Calculated properties

## WO3 [P4/nmm], N substituting for O (next to 1 W), 1 in 24
GGA-PBE results
calculated widest band gap in the vicinity of the Fermi level: 0.298 eV
calculated HOMO-LUMO gap: 0.000 eV
experiment: WO3 (P21/c): band gap 2.7 eV (n-type)

## SrF2 [I4/mmm], La substituting for Sr, under -2.25% of biaxial strain in the (001) plane, 1 in 8
r²SCAN results
calculated widest band gap in the vicinity of the Fermi level: 7.456 eV
calculated HOMO-LUMO gap: 0.000 eV

## orthorhombic lithium cuprate [Immm]
HSE results
remark: doubtful
calculated widest band gap in the vicinity of the Fermi level: 2.897 eV

## Sb2SeTe2, neutral Te-on-Se antisite in a sheet, supercell of 35 atoms
GGA-PBEsol results
calculated widest band gap in the vicinity of the Fermi level: 0.780 eV
calculated HOMO-LUMO gap: 0.780 eV